Simulation summary

Task: estimate the PET-MAD-S 1.6 (machine-learned potential) result for In5Ga2P5As2 in R3m, #160 (+0.75% biaxial strain in the (0001) plane).
Answer: minimum optical phonon frequency ω_min at the Γ point (imaginary modes negative) 30.30 cm^-1

Task: estimate the SevenNet-0 (machine-learned potential) result for ordered In0.5Ga0.5As0.75Sb0.25 in P3m1, #156 (at 0.5 GPa).
Answer: minimum optical phonon frequency ω_min at the Γ point (imaginary modes negative) 27.87 cm^-1

Q: What does PET-MAD-S 1.6 (machine-learned potential) give for CsBr2 in C2/m?
A: The minimum optical phonon frequency ω_min at the Γ point (imaginary modes negative) is 22.42 cm^-1.

Task: estimate the hybrid DFT (HSE06) result for ordered Sr1.75Ca0.25As in R3m, #160 (on the lattice of Sr7CaP4).
Answer: minimum optical phonon frequency ω_min at the Γ point (imaginary modes negative) 49.88 cm^-1

Task: estimate the hybrid DFT (HSE06) result for YScCu2Ga2 in P-3m1, #164.
Answer: minimum optical phonon frequency ω_min at the Γ point (imaginary modes negative) 88.17 cm^-1

Task: estimate the DFT (PBEsol) result for ordered Na0.5Rb0.5SrCl3 in R3, #146.
Answer: minimum optical phonon frequency ω_min at the Γ point (imaginary modes negative) 54.02 cm^-1, one-third of the trace of the high-frequency dielectric tensor 2.561, orientationally averaged refractive index in the long-wavelength limit 1.600 and ne − no -0.005

Q: What does hybrid DFT (HSE06) give for CaZrBi2 in R-3m, #166?
A: The minimum optical phonon frequency ω_min at the Γ point (imaginary modes negative) is 87.11 cm^-1.

Task: estimate the PET-OMat-S+D3(BJ) (machine-learned potential) result for Bi3AsS3Te3 in Pm, #6.
Answer: minimum optical phonon frequency ω_min at the Γ point (imaginary modes negative) -98.88 cm^-1

Task: estimate the DFT (PBEsol) result for cadmium selenide (CdSe) in R3m, #160.
Answer: minimum optical phonon frequency ω_min at the Γ point (imaginary modes negative) 24.18 cm^-1

Q: What does DFT (PBEsol) give for Pt2Zn2Ge in P-3m1, #164?
A: The minimum optical phonon frequency ω_min at the Γ point (imaginary modes negative) is 100.1 cm^-1, the basal-plane resistivity due to electron-phonon scattering at 300 K is 14.12 μΩ cm, the 300 K lattice-scattering resistivity along c is 31.26 μΩ cm, the EPC constant λ is 0.537 and the mean free path of electrons at 300 K is 6.537 nm.

Q: What does DFT (PBEsol) give for In2Al2N3As in Cmm2?
A: The minimum optical phonon frequency ω_min at the Γ point (imaginary modes negative) is 85.33 cm^-1.

Task: estimate the DFT (PBEsol) result for Ti2VC2 in R-3m, #166.
Answer: minimum optical phonon frequency ω_min at the Γ point (imaginary modes negative) 172.6 cm^-1